Computed values

the reaction AlH3(N(CH3)3)* → AlH2(N(CH3)3)* + H* on Ru(0001) precovered with 11.8 F per nm², 1.02 nm² cell
functional: harmonic transition-state theory on rev-vdW-DF2
remark: this method missed its lab check on clean surfaces' barriers; the saddle has no imaginary mode on a rigid slab; any barrier to entering the layer is left out; the saddle is mainly another motion than the bond's breaking; may be too fast, as any rise to the separated fragments isn't counted
log10 of the reaction probability per collision from the gas (300 °C, if the layer doesn't block it): 0.0